Simulation summary

| Compound | Space group | Method | Remark | Energy of mixing from MgFePt2 and MgMnPt2 in the P4/mmm structure [meV/atom] |
|---|---|---|---|---|
| Pt6FeMn2Mg3 | Cmmm | LDA | not the ground state; doubtful: it includes the strain energy of another functional's geometry | 13.33 |